Simulation summary

Q: What does r2SCAN meta-GGA give for AsOTiY in P4/nmm?
A: The visible light transmission (VLT) through a 10 nm film is 60 %, the hyperbolic window width is 0.92 eV and the average interband ε₂ between 800 and 2500 nm is 4.1.